First-principles data

## Ca1 La1 S2 (P4/mmm, No. 123)
LAK results
cell volume per atom: 25.2 A^3/atom